* Mn9Pd10Ge8 [No. 8]: DFT-r2SCAN ΔE_f -0.40 eV/atom
* PdOsSbTe3 [P21]: DFT-r2SCAN ΔE_f -0.21 eV/atom